Q: What does DFT-r2SCAN give for a free-standing 2D crystal of MoSe₂?
A: The electron affinity χ is 3.83 eV.

Q: What does PET-OMAD-S (machine-learned potential) give for Ga₃InAs₂Sb₂ (No. 6)?
A: The E_form is -0.17 eV atom⁻¹.

Task: estimate the DFT-PBE result for Y2Ir2MgAl (Pmma) (1 + 1 superlattice).
Answer: N(E) within ~0.4 eV of EF 0.637 states/eV per atom

Task: estimate the PET-MAD-S 1.6 (machine-learned potential) result for Al₂GaInN₄ (No. 17) (SL with (m, n) = (2, 2)).
Answer: V/N 11.8 Å3/atom

Q: What does DFT (LDA) give for AlCrNbC (No. 186)?
A: The N(E) within ~0.4 eV of EF is 0.584 states/eV per atom.

Task: estimate the DFT-PBE result for W₆MoTa (No. 166) (SL with (m, n) = (1, 1)).
Answer: N(E) within ~0.4 eV of EF 0.444 states/eV per atom, shear modulus (VRH average) 141.1 GPa, Young's modulus E in the Hill approximation 363.4 GPa, C11 468.7 GPa, C12 189.0 GPa and C13 197.8 GPa

Task: estimate the DFT-PBEsol result for Pb₂TlKI₆ (No. 12) (SL with (m, n) = (2, 2)).
Answer: E_form -0.97 eV atom⁻¹

Task: estimate the EAM (force field) result for PdAgCo₂ (No. 187) (SL with (m, n) = (3, 3)).
Answer: V/N 13.7 Å3/atom

Q: What does DFT-PBEsol give for rhombohedral Ni₃Se₂?
A: The N(E) within ~0.4 eV of EF is 0.476 states/eV per atom.

Q: What does PBE+D3(BJ) give for a sheet of NbS2 (two layers, parallel, S over S)?
A: The vacuum work function is 6.08 eV.

Q: What does SevenNet-l3i5+D3(BJ) (machine-learned potential) give for a free-standing 2D crystal of MoSSe (2L, θ = 180°, S-over-hollow registry)?
A: The interlayer binding energy of the bilayer is 0.535 J m⁻².

Q: What does DFT-PBEsol give for FeMnNi₂ (No. 187) (SL with (m, n) = (2, 2))?
A: The ρ is 9.050 g/cm³, the mean nearest-neighbour distance is 2.440 Å, the length of lattice vector a is 2.453 Å, the unit cell dimension c is 16.07 Å, the mean Fe–neighbor distance (12 nearest neighbors) is 2.466 Å and the mean Mn–neighbor distance (12 nearest neighbors) is 2.445 Å.

Task: estimate the DFT-r2SCAN result for PdCuAu (No. 10) (SL with (m, n) = (1, 1)).
Answer: V/N 14.8 Å3/atom

Q: What does DFT-PBE give for RuTiSrBaO₆ (No. 99) (SL with (m, n) = (1, 1)) (remark: doubtful: the k-mesh, or the interpolation on it, may be too coarse)?
A: The net magnetic moment μ is 0.03 μB per atom.

Task: estimate the PBE+D3(BJ) result for SnGeS₃Se (No. 156) (SL with (m, n) = (1, 1)).
Answer: E_form -0.34 eV atom⁻¹

Task: estimate the optB88-vdW result for SrSeS (No. 65) (SL with (m, n) = (1, 1)) (remark: doubtful).
Answer: harmonic average of the effective mass of holes over crystal directions 0.771 m_0